Computed values

Compound & Symmetry & Theory & Remark & Result \\
\hline
AlGa$_{3}$As$_{2}$P$_{2}$ region 1 µm thick with a doping level of 1 × 10¹⁵ cm⁻³ & - & VASP (mBJ) & an upper limit & log₁₀ tunnelling current density at breakdown -20 A/cm² \\
DyIrSn & P-62m & r2SCAN meta-GGA & - & volume 21.0 A^3/atom \\